Calculated properties

Task: estimate the r2SCAN+rVV10 result for a free-standing HfO2 slab (parent phase: monoclinic P21/c, orientation: (-111), cation layers: 6) (bare, doped with 2 In for Hf and 1 O vacancy per 44 Å² cell, dopants in the middle layers) (remark: not checked against measurements).
Answer: effective coordination number averaged over In sites 5.85, mean distance from In to its bonded neighbours 2.156 angstrom, mean QTAIM charge of In 1.96 e, nearest-neighbor In–In distance 4.16 angstrom, minimum In–oxygen vacancy separation 2.15 angstrom and average change in host bond vectors far from the dopant sites 0.03 angstrom